{"compound": "AlCuSe₃Sr", "space_group": "P2₁/m", "method": "r2SCAN", "electron effective mass m* [m_0]": 0.65}
{"compound": "Ag₂LiPS₄", "space_group": "I4̄", "method": "r2SCAN", "electron effective mass m* [m_0]": 0.36}